r2SCAN+rVV10 predicts that MnAs2Se4 (space group R-3m, no. 166) has a highest magnetic moment on any atom of 4.28 Bohr magnetons, a magnetic polarization J of 0.00 T and an energy gain of the FM state over the most stable alternative spin configuration of -4 meV per magnetic atom.